HSE06 run on triclinic NaAgIn2Se3Te in P1 finished: max. Γ phonon freq. (computed cell) = 208.7 cm⁻¹
MACE-MPA-0 (machine-learned potential) run on VZn3 in Fmmm finished: max. Γ phonon freq. (computed cell) = 236.7 cm⁻¹
r2SCAN run on CaBi2S3O in Cm finished: max. Γ phonon freq. (computed cell) = 401.3 cm⁻¹, ΔH_mix relative to CaBi2O4 (C2/m) and CaBi2S4 (C2/m) = 69.39 meV/atom
PET-OMat-S (machine-learned potential) run on tetragonal CoAl2Cu in P4/mmm finished: max. Γ phonon freq. (computed cell) = 354.6 cm⁻¹